Calculated properties

Cs2MoOF5 (I4mm), (100) surface, 12.9 Å film / DFT (LDA) / CBM depth below vacuum: 3.48 eV
WPdNi6 (P4/mmm), neutral Pd-site vacancy (VPd), 32-atom cell, μi = μi(pure element) / PET-OMat-S (machine-learned potential) / formation enthalpy: 1.47 eV